Simulation summary

We ran optB88-vdW on Ag₂CdVS₂Te₂ [Fmm2] and found that its density of states N(E) averaged over approximately E_F ± 0.2 eV is 0.362 states/eV per atom, its spin polarization P close to the Fermi level is 82.91 % and its maximum spin magnetic moment on a single atom is 1.118 μ_B. When TiTaWPt [P4mm] is calculated with AM05, the density of states N(E) averaged over approximately E_F ± 0.2 eV is 0.682 states/eV per atom and the Fermi velocity averaged over the Fermi surface is 3.802 10⁵ m/s.